Crystal  Space group  Method  V/N [Å³ per atom]
ZrTiGeSi₃  C2  PET-MAD-S 1.6 (machine-learned potential)  16